DFT results

NiV5 (P2/m, #10), ε_biax = +1.5% in the (001) plane
functional: PET-OMat-S (machine-learned potential)
strain energy: 4.145 meV per atom
mean biaxial stress (tension positive): 3.423 GPa

β-HgS, applied [110]–[001] shear of +3.6%
functional: GGA-PBEsol
strain energy: 2.484 meV per atom
shearing stress: 0.875 GPa

GaBNAs (P-6m2, #187), ε_biax = +1% in the (0001) plane
functional: r2SCAN+D3(BJ)
strain energy: 5.202 meV per atom
mean biaxial stress (tension positive): 5.164 GPa

Al3Ga2As5 (Cm, #8), uniaxial strain ε = -1.6% along [100]
functional: SevenNet-0 (machine-learned potential)
strain energy: 1.770 meV per atom
σ (uniaxial, tension positive): -1.495 GPa

CuBC4N4 (P-43m), +2.4% biaxial strain in the (111) plane, other dimensions held
functional: LDA
strain energy: 6.941 meV per atom
mean biaxial stress (tension positive): 3.704 GPa

stannite-type SnCdCu2Te4, uniaxial strain ε = +0.8% along [001]
functional: MACE-MPA-0 (machine-learned potential)
strain energy: 0.162 meV per atom
σ (uniaxial, tension positive): 0.211 GPa

TaLiNa2S4 (P-42m, #111), uniaxial strain ε = +1% along [100]
functional: r²SCAN
strain energy: 0.279 meV per atom
σ (uniaxial, tension positive): 0.245 GPa

Ga3AlBP5 (R3m), -2.25% uniaxial strain along [11-20], other dimensions held
functional: r²SCAN
strain energy: 5.339 meV per atom
σ (uniaxial, tension positive): -4.173 GPa